Simulation summary

With HSEsol, we obtain for In8As7PS32 [I-4] an E_form of -0.31 eV per atom.